First-principles data

## InGaZnO₄ in the amorphous phase, O atom (of a hydroxyl; neighbours Zn at 2.08 Å (which has 4 O), Ga at 2.13 Å (5 O), In at 2.18 Å (5 O); H at 0.974 Å; 0.97 Å from the defect) at interstitial H (charge +1; as a hydroxyl; nearest metals Zn at 2.5 Å, Ga at 2.5 Å, In at 2.6 Å, In at 3.4 Å and In at 3.4 Å)
r2SCAN results
remark: such values missed their lab check; a learned potential made the glass
quadrupole coupling C_Q of ¹⁷O: -5.82 MHz
field-gradient asymmetry η: 0.49